According to transition-state theory on RPBE with r2SCAN+rVV10's prefactor, a single Cu adatom at a B step (with a triangular microfacet), with Ni in every second site of its edge, of Cu(111) (remark: the same calculation in r2SCAN+rVV10 missed its lab check on barriers; the added element's arrangement is assumed) has a rate per path of descending the step by a hop (25 °C) of 900000 s⁻¹, a rate per path of descending the step by a hop (100 °C) of 1.7e+07 s⁻¹, a rate per path of descending the step by a hop (250 °C) of 4.9e+08 s⁻¹ and a rate per path of descending the step by a hop (400 °C) of 3.1e+09 s⁻¹.
At the transition-state theory on r2SCAN+rVV10 with PBEsol's prefactor level, a single Rh adatom at an In-substituted B-type step of Rh(111), with every second edge atom replaced by In (remark: this method missed its lab check on barriers; the adatom is metastable, as it's lower once it enters or rearranges the surface; the slab's magnetism may be an artefact; the added element's arrangement is assumed) shows a rate per path of descending the step by a hop (25 °C) of 0.00042 s⁻¹, a rate per path of descending the step by a hop (100 °C) of 0.58 s⁻¹, a rate per path of descending the step by a hop (250 °C) of 2200 s⁻¹ and a rate per path of descending the step by a hop (400 °C) of 210000 s⁻¹.
At the transition-state theory on RPBE with r2SCAN+rVV10's prefactor level, one adsorbed Ir atom at an A-type step (square microfacet) of Ir(111) with an alternating Ir–Ag step edge (remark: the same calculation in r2SCAN+rVV10 missed its lab check on barriers; the adatom is metastable, as it's lower once it enters or rearranges the surface; the added element's arrangement is assumed) shows a rate per path of descending the step by a hop (25 °C) of 4.4e-10 s⁻¹, a rate per path of descending the step by a hop (100 °C) of 1e-05 s⁻¹, a rate per path of descending the step by a hop (250 °C) of 1.0 s⁻¹ and a rate per path of descending the step by a hop (400 °C) of 610 s⁻¹.
At the transition-state theory on RPBE with PBEsol's prefactor level, a single Rh adatom at an A step (with a square microfacet) of Ru(0001) (remark: the same calculation in r2SCAN+rVV10 missed its lab check on barriers) shows a rate per path of descending the step by a hop (25 °C) of 0.35 s⁻¹, a rate per path of descending the step by a hop (100 °C) of 140 s⁻¹, a rate per path of descending the step by a hop (250 °C) of 120000 s⁻¹ and a rate per path of descending the step by a hop (400 °C) of 5.4e+06 s⁻¹.
According to transition-state theory on PBEsol with r2SCAN+rVV10's prefactor, a single Cu adatom at an A step (with a square microfacet) of Al(111) (remark: the same calculation in r2SCAN+rVV10 missed its lab check on barriers) has a rate per path of descending the step by a hop (25 °C) of 1e+06 s⁻¹, a rate per path of descending the step by a hop (100 °C) of 2e+07 s⁻¹, a rate per path of descending the step by a hop (250 °C) of 6.2e+08 s⁻¹ and a rate per path of descending the step by a hop (400 °C) of 4.1e+09 s⁻¹.